LDA run on monoclinic AsIn2Sb (space group Cm, #8), (010) facet, 13.4 Å thick layer finished: electron affinity χ = 4.25 eV
PBE0@PBE run on Ga3PAs2 (space group P3m1), (11-20) surface, 3.9 Å film finished: electron affinity χ = 3.02 eV
PBE+D3(BJ) run on monoclinic S4SnTi (space group P2/m, #10), 2D slab, 1L finished: electron affinity χ = 6.28 eV
PBEsol run on rhombohedral Al2InN4Y (space group R3m, #160), (11-20) facet, 7.8 Å thick layer finished: electron affinity χ = 3.19 eV
LDA+U run on tetragonal O6Sr2TiZr (space group I4/m, #87), (100) facet, 5.6 Å thick layer finished: electron affinity χ = 1.41 eV
PBEsol run on rhombohedral Cd5SeTe4 (space group R3m, #160), (010) facet, 4.5 Å thick layer finished: electron affinity χ = 3.48 eV
vdW-DF-C09 run on rhombohedral S2TlY (space group R-3m, #166), (11-20) facet, 7.9 Å thick layer finished: electron affinity χ = 2.78 eV
HSEsol run on tetragonal BiCuOSe (space group P4/nmm, #129), (100) facet, 4.0 Å thick layer finished: electron affinity χ = 3.41 eV
LDA run on magnesium oxide, (110) thin film, thickness ≈ 7 Å finished: electron affinity χ = 2.67 eV
PBE0@PBE run on trigonal zirconium molybdate (space group P-3m1, #164), 2D slab, 1L finished: electron affinity χ = 4.62 eV
PBEsol run on rhombohedral PdPtTe2 (space group R3m, #160), (11-20) facet, 4.0 Å thick layer finished: electron affinity χ = 4.93 eV
PBEsol run on AlInGa4P4As2 (space group Cm), (010) surface, 5.9 Å film finished: electron affinity χ = 5.15 eV